DFT results

ordered Sc0.2In0.4Ga0.4N [Immm]; SevenNet-0 (machine-learned potential) (remark: without LO-TO splitting); highest phonon wavenumber at q = 0 (without LO–TO splitting): 522 cm-1